Computed values

- elementary step CH$_3$C(C)CH* → CH$_2$C(C)CH* + H* on the N-terminated (10$\bar{1}$1) surface of ε-phase TaN: harmonic transition-state theory on rev-vdW-DF2 (remark: this method missed its lab check on barriers) decadic logarithm of the forward rate coefficient in s⁻¹ at 200 °C 0.3, decadic logarithm of the forward rate coefficient in s⁻¹ at 300 °C 2.3, decadic logarithm of the forward rate coefficient in s⁻¹ at 400 °C 3.7, log10 k$_b$ (s⁻¹ per site, unit coverages) at 300 °C 1.8
- reaction Rh(cod)(Cp)* → Rh(Cp)* + cod* on Rh(111) precovered with 5.1 O per nm², 1.57 nm² cell, cod: 1,5-cyclooctadiene: harmonic transition-state theory on r2SCAN+rVV10//rev-vdW-DF2 (remark: the same calculation in rev-vdW-DF2 missed its lab check on clean surfaces' barriers; DFT didn't follow the whole path; the slab's lower magnetic state isn't used; may be too fast, as any rise to the separated fragments isn't counted) decadic logarithm of the forward rate coefficient in s⁻¹ at 200 °C -6.2, decadic logarithm of the forward rate coefficient in s⁻¹ at 300 °C -2.9, decadic logarithm of the forward rate coefficient in s⁻¹ at 400 °C -0.6
- surface dissociation step CH$_3$NCH$_2$CH$_2$N* + * → CH$_2$NCH$_2$CH$_2$N* + H* on Al/Ni-terminated NiAl(110): harmonic transition-state theory on optB88-vdW//rev-vdW-DF2 (remark: the same calculation in rev-vdW-DF2 missed its lab check on barriers) decadic logarithm of the forward rate coefficient in s⁻¹ at 200 °C 2.5, decadic logarithm of the forward rate coefficient in s⁻¹ at 300 °C 4.4, decadic logarithm of the forward rate coefficient in s⁻¹ at 400 °C 5.8, log10 k$_b$ (s⁻¹ per site, unit coverages) at 300 °C 6.4
- the reaction SiCl* + H* → HCl* + Si* on Mo(321): harmonic transition-state theory on r2SCAN+rVV10//rev-vdW-DF2 (remark: the same calculation in rev-vdW-DF2 missed its lab check on barriers; the barrier may be far too high, as the path may not begin at the reactant's lowest pose; probably too high; only an estimate, as no saddle converged) log10 of the forward rate constant in site⁻¹ s⁻¹ at 200 °C and unit coverages -5.1, log10 of the forward rate constant in site⁻¹ s⁻¹ at 300 °C and unit coverages -1.6, log10 of the forward rate constant in site⁻¹ s⁻¹ at 400 °C and unit coverages 0.8, log10 k$_b$ (s⁻¹ per site, unit coverages) at 300 °C 11.1
- the reaction SiHCl3* → SiHCl2* + Cl* on Ni(111): harmonic transition-state theory on RPBE//rev-vdW-DF2 (remark: it probably has a faster way to split; the saddle is mainly another motion than the bond's breaking; the reactant is unbound in this method, so this means little) decadic logarithm of the forward rate coefficient in s⁻¹ at 200 °C 4.0, decadic logarithm of the forward rate coefficient in s⁻¹ at 300 °C 5.4, decadic logarithm of the forward rate coefficient in s⁻¹ at 400 °C 6.5
- dissociation of adsorbed Mo(CH$_3$NCH$_2$) into adsorbed Mo and adsorbed CH$_3$NCH$_2$ on the Si-terminated Mo$_3$Si(110) surface: harmonic transition-state theory on rev-vdW-DF2 (remark: this method missed its lab check on barriers) decadic logarithm of the forward rate coefficient in s⁻¹ at 200 °C 1.5, decadic logarithm of the forward rate coefficient in s⁻¹ at 300 °C 3.4, decadic logarithm of the forward rate coefficient in s⁻¹ at 400 °C 4.8, log10 k$_b$ (s⁻¹ per site, unit coverages) at 300 °C 7.6
- reaction Ru(CO)* → Ru* + CO* on Ru/Si-terminated CsCl-type RuSi(110): harmonic transition-state theory on r2SCAN+rVV10//rev-vdW-DF2 (remark: the same calculation in rev-vdW-DF2 missed its lab check on barriers) decadic logarithm of the forward rate coefficient in s⁻¹ at 200 °C 6.9, decadic logarithm of the forward rate coefficient in s⁻¹ at 300 °C 7.8, decadic logarithm of the forward rate coefficient in s⁻¹ at 400 °C 8.5, log10 k$_b$ (s⁻¹ per site, unit coverages) at 300 °C 9.0
- the reaction Ru(cyclo[CH2CHCHCHCHCH])* → Ru* + cyclo[CH2CHCHCHCHCH]* on Ru(0001): harmonic transition-state theory on r2SCAN+rVV10//rev-vdW-DF2 (remark: the same calculation in rev-vdW-DF2 missed its lab check on barriers; the path may rise further; only an estimate, as no saddle converged) decadic logarithm of the forward rate coefficient in s⁻¹ at 200 °C 3.9, decadic logarithm of the forward rate coefficient in s⁻¹ at 300 °C 5.4, decadic logarithm of the forward rate coefficient in s⁻¹ at 400 °C 6.4, log10 k$_b$ (s⁻¹ per site, unit coverages) at 300 °C 0.9
- H loss from CH$_3$N* to give CH$_2$N* and H* on the Si-terminated (210) facet of TiSi (axis convention b < c < a): harmonic transition-state theory on r2SCAN+rVV10//rev-vdW-DF2 (remark: the same calculation in rev-vdW-DF2 missed its lab check on barriers) decadic logarithm of the forward rate coefficient in s⁻¹ at 200 °C 5.0, decadic logarithm of the forward rate coefficient in s⁻¹ at 300 °C 6.3, decadic logarithm of the forward rate coefficient in s⁻¹ at 400 °C 7.2, log10 k$_b$ (s⁻¹ per site, unit coverages) at 300 °C 10.9
- reaction Al(C2H5)2(Cp)* → Al(C2H5)(Cp)* + C2H5* on Al-terminated Al3Ti(110): harmonic transition-state theory on optB88-vdW//rev-vdW-DF2 (remark: the same calculation in rev-vdW-DF2 missed its lab check on barriers; the barrier may be far too high, as the path may not begin at the reactant's lowest pose; the saddle is mainly another motion than the bond's breaking) decadic logarithm of the forward rate coefficient in s⁻¹ at 200 °C 7.7, decadic logarithm of the forward rate coefficient in s⁻¹ at 300 °C 8.7, decadic logarithm of the forward rate coefficient in s⁻¹ at 400 °C 9.4, log10 k$_b$ (s⁻¹ per site, unit coverages) at 300 °C 5.1, log10 of the fraction of gas-phase collisions with the surface that lead to reaction at 300 °C -0.6
- the reaction chd* → cyclo[CH2CHCHCHCHCH]* + H* on Mo/N-terminated β-Mo2N(001), chd: 1,3-cyclohexadiene: harmonic transition-state theory on optB88-vdW//rev-vdW-DF2 (remark: the same calculation in rev-vdW-DF2 missed its lab check on barriers) decadic logarithm of the forward rate coefficient in s⁻¹ at 200 °C 7.8, decadic logarithm of the forward rate coefficient in s⁻¹ at 300 °C 8.8, decadic logarithm of the forward rate coefficient in s⁻¹ at 400 °C 9.5, log10 k$_b$ (s⁻¹ per site, unit coverages) at 300 °C 5.0, log10 of the fraction of gas-phase collisions with the surface that lead to reaction at 300 °C 0.0
- CH$_3$CH$_2$CH$_2$CH$_2$* → CH$_3$CH$_2$CH$_2$CH* + H* on Pt(111): harmonic transition-state theory on rev-vdW-DF2 (remark: this method missed its lab check on barriers) decadic logarithm of the forward rate coefficient in s⁻¹ at 200 °C 6.4, decadic logarithm of the forward rate coefficient in s⁻¹ at 300 °C 7.6, decadic logarithm of the forward rate coefficient in s⁻¹ at 400 °C 8.4, log10 k$_b$ (s⁻¹ per site, unit coverages) at 300 °C 6.6
- the reaction CH2C(CH2)O* + O* → CH2C(CH)O* + OH* on Cu(111): harmonic transition-state theory on optB88-vdW//rev-vdW-DF2 (remark: the same calculation in rev-vdW-DF2 missed its lab check on barriers) log10 of the forward rate constant in site⁻¹ s⁻¹ at 200 °C and unit coverages 0.5, log10 of the forward rate constant in site⁻¹ s⁻¹ at 300 °C and unit coverages 2.7, log10 of the forward rate constant in site⁻¹ s⁻¹ at 400 °C and unit coverages 4.3, log10 k$_b$ (s⁻¹ per site, unit coverages) at 300 °C 7.0
- decomposition of adsorbed cyclo[C(CH$_2$)CHCHCHCH] to adsorbed cyclo[C(CH)CHCHCHCH] and adsorbed H on Si-terminated PtSi(011) (cell axes b < a < c): harmonic transition-state theory on rev-vdW-DF2 (remark: this method missed its lab check on barriers) decadic logarithm of the forward rate coefficient in s⁻¹ at 200 °C -6.0, decadic logarithm of the forward rate coefficient in s⁻¹ at 300 °C -2.5, decadic logarithm of the forward rate coefficient in s⁻¹ at 400 °C -0.1, log10 k$_b$ (s⁻¹ per site, unit coverages) at 300 °C 1.3, log10 of the fraction of gas-phase collisions with the surface that lead to reaction at 300 °C 0.0
- the reaction SiH(CH3)2* → SiHCH3* + CH3* on Ir(111): harmonic transition-state theory on optB88-vdW//rev-vdW-DF2 (remark: the same calculation in rev-vdW-DF2 missed its lab check on barriers; the path may rise further; only an estimate, as no saddle converged; a reactant or product has no intact minimum; further bonds break past the saddle) decadic logarithm of the forward rate coefficient in s⁻¹ at 200 °C 10.8, decadic logarithm of the forward rate coefficient in s⁻¹ at 300 °C 11.0, decadic logarithm of the forward rate coefficient in s⁻¹ at 400 °C 11.1
- CH$_3$C(a) → CH$_3$(a) + C(a), NiSi$_2$(111), Si termination: harmonic transition-state theory on RPBE//rev-vdW-DF2 (remark: a stray imaginary mode, so a lower structure may lie near) decadic logarithm of the forward rate coefficient in s⁻¹ at 200 °C -8.6, decadic logarithm of the forward rate coefficient in s⁻¹ at 300 °C -4.6, decadic logarithm of the forward rate coefficient in s⁻¹ at 400 °C -1.9, log10 k$_b$ (s⁻¹ per site, unit coverages) at 300 °C -2.6